Crystal; Symmetry; Case; Functional; Result
AlBAs2; P-4m2; -1% biaxial strain in the (100) plane; PBEsol; "lowest zone-centre optic mode frequency (negative when imaginary) 66.97 1/cm; average lattice thermal conductivity at room temperature 35.44 W/(m K); κ_lat ⊥ c at room temperature 43.20 W/(m K); κ_L along the c axis at room temperature 19.93 W/(m K); isotopically pure lattice thermal conductivity κ_pure at room temperature, averaged over x, y and z 36.20 W/(m K)"
Hg3Zn2S4Te; R3m, #160; at the lattice parameters of Cd3Zn2S4Te; PET-MAD-S 1.6 (machine-learned potential); lowest zone-centre optic mode frequency (negative when imaginary) 18.24 1/cm
WCu4Al3; I4/mmm, #139; -; LDA; lowest zone-centre optic mode frequency (negative when imaginary) 129.4 1/cm
AuCu2Sn; Amm2, #38; -; PET-OMat-S (machine-learned potential); mean atomic volume 16.5 Å3/atom